Computed values

Pb(111) on Ti2N(101) (anti-rutile structure); r2SCAN+rVV10; work of separation 2.02 J/m²; work of adhesion (at most twice the metal's surface energy) 0.931 J/m²; contact angle 0 degrees; spacing 2.18 Å
Cu (110) [Fm3̄m] deposited on V₈N (100) [P4₂/mnm]; r2SCAN+rVV10; work of separation 4.19 J/m²; shortest distance across 2.41 Å; contact potential -0.276 eV
Ti₃NbC₃H (R3m); r²SCAN; magnetic moment 0.00 μB per atom
AuTi on amorphous Al2O3; r²SCAN (remark: a learned potential made the glass); work function of the parted electrode 3.90 eV; unrelaxed work of separation 1.94 J/m²